{"formula": "C2FeMnY4Zn2", "sg": "#139", "xc": "PET-OMat-S (machine-learned potential)", "remark": "doubtful: the cell and its end members may not have kept one structure", "enthalpy of mixing ΔH_mix from the P4/mmm end members Y2FeZnC and Y2MnZnC [meV/atom]": -2.028}